Crystal & Space group & Method & Remark & Energy of mixing ΔE_mix (reference states: Li2YSbTe4 and Li2YSbSe4, both in space group P2/m) [meV/atom] \\
\hline
YLi2SbTe2Se2 & P2/m & r2SCAN+D3(BJ)-ATM & doubtful: it includes the strain energy of another functional's geometry & 48.73 \\